Calculated properties

α-cristobalite SiO2(101) with 4.9 single silanols per nm², reaction La-O-H* + Ti(OMe)4 → La-O-Ti(OMe)3* + MeOH (next cycle's ligand exchange; following O-H* + LaCp3 → O-La(C5H5)2* + CpH and then O-La(C5H5)2* + H2O → O-La(C5H5)(OH)* + CpH and then O-La(C5H5)(OH)* + H2O → O-La(OH)2* + CpH; the grafted La is bonded to two O and two OH of the surface), 1.63 nm² cell; r2SCAN+rVV10 (remark: the starting surface has a lower form); zero-point vibrational energy (ZPVE) correction to the barrier from the adsorbed state: -0.08 eV; ZPE(TS) − ZPE(separated reactants): -0.02 eV; zero-point vibrational energy (ZPVE) correction to the adsorption energy prior to reaction: 0.05 eV; ΔZPVE from isolated reactants to isolated products: 0.04 eV
otherwise H-passivated Ge(001)-2×1 surface, reaction C2H5* → H* + C2H4(g) (β-hydride elimination; the group's β H atom goes to the Ge atom that bore the alkyl) at the two atoms of one dimer (Ge-C2H5 and Ge-H), 2.56 nm² surface cell; r2SCAN+rVV10 (remark: other bonds change too); ZPE contribution to the activation energy: -0.23 eV; ΔE_ZPE of the reaction, with the products at infinite separation: -0.22 eV
(111)-oriented silicon in which every top surface atom carries one H atom, etch step (*Si)3Si(OCH3) + HCl(g) → (*Si)2SiCl(OCH3) + *SiH (HCl breaking the Si-Si back bond), 1.15 nm² surface cell; r2SCAN+rVV10; zero-point contribution to the activation barrier measured from the adsorbed reactant: -0.08 eV; change in zero-point energy from the separated reactants to the transition state: -0.03 eV; zero-point contribution to the adsorption energy of the reactant: 0.05 eV; ZPE correction to the reaction energy (separated reactants → product): 0.06 eV